Calculated properties

intermetallic Ta2CoAl3 (space group P63/mmc), neutral Al vacancy, 36-atom cell by r2SCAN+rVV10 -> density of states within about 0.4 eV of the Fermi energy 0.732 states/eV per atom
tin telluride (SnTe) (space group P-3m1), neutral Sn vacancy, 36-atom cell by r2SCAN -> density of states within about 0.4 eV of the Fermi energy 0.219 states/eV per atom
zirconium iridium phosphide (ZrIrP) (space group Pnma), (100) slab, 13.0 Å film by HISS -> density of states within about 0.2 eV of the Fermi energy 0.168 states/eV per atom
Cu2HgSiSe4 (space group I-42m), neutral Hg self-interstitial, 32-atom cell by r2SCAN -> largest host-atom relaxation distance 1.695 Å